Computed values

1. NbW5Mo4 in P4/mmm: r2SCAN nearest-neighbour bond length d(W–Mo) 2.73 Å, nearest-neighbour bond length d(Nb–W) 2.79 Å
2. V3Ir2Pt3 in Immm: r2SCAN V 3d electron count per atom (filled states) 3.8, vanadium 3d band centre (filled states only, Fermi level at zero) -2.22 eV, Ir 5d electron count per atom (filled states) 7.9, iridium 5d band centre (filled states only, Fermi level at zero) -3.72 eV, Pt 5d electron count per atom (filled states) 8.9, platinum 5d band centre (filled states only, Fermi level at zero) -4.25 eV